First-principles data

formula & space group & system & method & remark & formation enthalpy [eV/atom] \\
\hline
Ni$_{7}$Sn & P$\bar{6}$m2 & - & DFT (r2SCAN) & doubtful & 0.02 \\
ordered Sc$_{0.5}$In$_{0.25}$Al$_{0.25}$N & Cm & - & r2SCAN+rVV10 & doubtful: it includes the strain energy of another functional's geometry & -1.43 \\
CrRu$_{2}$ZnN & P4/mmm & - & DFT-PBEsol & - & -0.07 \\
Co$_{3}$Mn$_{2}$Pd$_{2}$Ni & P$\bar{4}$m2 & - & DFT-PBEsol & - & 0.10 \\
PdSe$_{5}$SF$_{2}$ & P1 & - & rev-vdW-DF2 & - & -0.47 \\
RuCo3 & P-6m2 & - & DFT-PBEsol & - & 0.11 \\
Zn$_{3}$Al$_{2}$S$_{5}$Se & R3 & - & DFT-PBEsol & - & -0.90 \\
Pb$_{6}$SnSSe$_{6}$ & R3m & - & DFT-PBEsol & - & -0.53 \\
Zr$_{4}$CrAlN$_{2}$ & P$\bar{6}$m2 & - & hybrid DFT (HSE06) & doubtful: it includes the strain energy of another functional's geometry & -0.76 \\
Ba4Si2N4Br2ICl & P1 & - & hybrid DFT (HSE06) & - & -1.36 \\
ZnAl$_{2}$SnO$_{6}$ & R3 & ordered R3 structure with 77% unlike-atom pairs & hybrid DFT (HSE06) & - & -2.35 \\
Al3B2Sb3As2 & R3m & - & DFT (r2SCAN) & - & 0.08 \\